DFT results

crystal, symmetry, case, theory, length of the most stretched Cu–Cu bond at 14% shear strain [Å], length of the most stretched Cu–Cu bond at 15.8% shear strain [Å], length of the most stretched Cu–Cu bond at 17.5% shear strain [Å]
Cu, Fm-3m, pure shear stress on the (110) plane in the [1-10] direction, DFT (r2SCAN), 2.643, 2.661, 2.678